Computed values

With PBEsol on HSE06 geometries, we obtain for a nearest-neighbor Sb_Si–Te_Si pair in Si (charge 0, spin 1/2, about C3v symmetry, nucleus: Si with 4 Si at 2.36 Å, 4.48 Å from the atom with the most spin, mean of 3 alike) (remark: the cell is far too small for this state; the isotropic part lacks core polarization) an isotropic ²⁹Si hyperfine coupling a of -17.9 MHz and an axial ²⁹Si hyperfine coupling b (A∥ = a + 2b) of -0.09 MHz.

Calculations on a nearest-neighbor Al_Si–Be_Si pair in 4H-SiC (4H polytype, charge -1, spin 1, on the hexagonal site of Si and the hexagonal site of Si, about C1 symmetry, nucleus: Si with 4 C at 1.86 to 1.90 Å, 1.86 Å from the atom with the most spin) with DD-PBE0 on HSE06 geometries (remark: the ground state is unsure; the isotropic part lacks core polarization) yield an isotropic ²⁹Si hyperfine coupling a of 11.7 MHz and an axial ²⁹Si hyperfine coupling b (A∥ = a + 2b) of -0.60 MHz.